| crystal | symmetry | case | theory | remark | result |
|---|---|---|---|---|---|
| ZnInGaO4 | R3m | As on Ga's site | hybrid DFT (HSE06) | this charge state isn't settled | shortest As–O separation, defect charge +2 1.75 Å; As dopant offset from the lattice site at q = +2 0.01 Å; shortest As–O separation, defect charge 0 1.98 Å; As dopant offset from the lattice site at q = 0 0.04 Å |
| tetragonal HfO2 | - | As on the Hf site | DD-RSH-CAM | this charge state isn't settled | shortest As–O separation, defect charge +1 1.70 Å; As dopant offset from the lattice site at q = +1 0.00 Å; shortest As–O separation, defect charge -1 1.79 Å; As dopant offset from the lattice site at q = -1 0.51 Å; shortest As–O separation, defect charge -3 1.88 Å; As dopant offset from the lattice site at q = -3 0.98 Å |
| ceria (CeO2) | Fm-3m, No. 225 | As interstitial | DFT (r2SCAN) | - | shortest As–O separation, defect charge +5 1.74 Å; shortest As–O separation, defect charge +3 1.90 Å; shortest As–O separation, defect charge +2 1.92 Å |
| tetragonal BaTiO3 | - | As on the Ti site | hybrid DFT (HSE06) | the perfect host is probably unstable at 0 K | shortest As–O separation, defect charge +1 1.75 Å; As dopant offset from the lattice site at q = +1 0.12 Å; shortest As–O separation, defect charge -1 1.81 Å; As dopant offset from the lattice site at q = -1 0.26 Å |
| YAG (Y3Al5O12) | Ia-3d, No. 230 | As on the O site | DFT (r2SCAN) | - | shortest As–O separation, defect charge +1 1.96 Å; As dopant offset from the lattice site at q = +1 0.64 Å; shortest As–Al separation, defect charge 0 2.21 Å; As dopant offset from the lattice site at q = 0 0.41 Å; shortest As–Al separation, defect charge -1 2.17 Å; As dopant offset from the lattice site at q = -1 0.42 Å |
| wurtzite BeO | - | As interstitial | hybrid DFT (HSE06) | this charge state isn't settled | shortest As–O separation, defect charge +5 1.78 Å; shortest As–O separation, defect charge +3 1.79 Å; shortest As–O separation, defect charge +1 1.82 Å; shortest As–O separation, defect charge 0 1.77 Å; shortest As–O separation, defect charge -1 1.83 Å |
| LiNbO3-type LiTaO3 | - | As on the O site | DFT (r2SCAN) | - | shortest As–O separation, defect charge +3 1.79 Å; As dopant offset from the lattice site at q = +3 1.27 Å; shortest As–O separation, defect charge +1 1.97 Å; As dopant offset from the lattice site at q = +1 0.74 Å; shortest As–Li separation, defect charge -1 2.27 Å; As dopant offset from the lattice site at q = -1 0.62 Å |
| Pb2ZrTiO6 | R3m, No. 160 | As on the Pb site, lattice site of multiplicity 3 and Wyckoff letter a, bonded to 9 O, bond lengths averaging 2.77 Å | DFT (r2SCAN) | this charge state isn't settled | shortest As–O separation, defect charge -1 1.88 Å; As dopant offset from the lattice site at q = -1 0.55 Å |